Computed values

NiBe3 [Pmma]
functional: DFT-r2SCAN
volume: 8.3 Å³/atom

Ti2WB6(11-21) surface [P6/mmm], slab: large
functional: learned potential, on a structure that it relaxed and DFT didn't
adsorption energy of Cl by a learned potential, on a structure that it relaxed and DFT didn't: -1.36 eV
adsorption energy of OH by a learned potential, on a structure that it relaxed and DFT didn't: -1.16 eV
adsorption energy of Cl less that of OH by a learned potential, on a structure that it relaxed and DFT didn't: -0.20 eV

PbBAsO5 [P31]
functional: DFT-r2SCAN
shear modulus: 43 GPa
Young's modulus: 111 GPa

CsTh4Al3Si7 [P-6m2]
functional: DFT-r2SCAN
surface energy of the lowest termination of the easiest face: 0.19 J/m²
work function of the lowest termination of the easiest face: 2.21 eV